{"formula": "IrHf2Si2", "sg": "P4/mbm", "case": "(100)-oriented surface, 12.4 Å film", "xc": "PET-MAD-S 1.6 (machine-learned potential)", "surface energy [J m-2]": 2.32}